{"compound": "aminated monoclinic HfO2(001) with surface densities of 3.8 bridging NH2/nm² and 3.8 bridging OH/nm²", "system": "those unreacted O-H bonds that were held in place (3 per cell) around the step N-H* + SiMe3(NMe2) → N-SiMe3* + HNMe2, cell area 1.1 nm²", "method": "finite-field PBEsol", "remark": "not checked against measurements; the product may have lower forms; each bond is taken as a local mode", "summed IR stretch intensity (after the step, E ⊥ surface) [km/mol]": 2}
{"compound": "hydroxylated alpha-Al2O3 (0001) carrying 15.3 × 10¹⁴ bridging OH/cm²", "system": "those unreacted O-H bonds that were held in place (15 per cell) around the step O-H* + HfCl4 → O-HfCl3* + HCl, cell area 1.4 nm²", "method": "finite-field PBEsol", "remark": "not checked against measurements; the product may have lower forms; each bond is taken as a local mode", "summed IR stretch intensity (after the step, E ⊥ surface) [km/mol]": 102}
{"compound": "amorphous SiO2 with 4.1 OH/nm²", "system": "those unreacted O-H bonds that were held in place (2 per cell) around the step O-H* + SiMe3(OEt) → O-SiMe2(OEt)* + CH4, cell area 1.5 nm²", "method": "finite-field PBEsol", "remark": "not checked against measurements; one small patch, and a learned potential made the glass; the product may have lower forms; each bond is taken as a local mode", "summed IR stretch intensity (after the step, E ⊥ surface) [km/mol]": 13}
{"compound": "(0001) face of beta-Si3N4 carrying 6.0 NH2 sites and 6.0 NH sites per nm²", "system": "those unreacted N-H bonds that were held in place (17 per cell) around the step Ru(chd)(CO)3 → Ru(chd)(CO)2* + CO (chd = 1,3-cyclohexadiene), cell area 1.5 nm²", "method": "finite-field PBEsol", "remark": "not checked against measurements; the product may have lower forms; each bond is taken as a local mode", "summed IR stretch intensity (after the step, E ⊥ surface) [km/mol]": 149}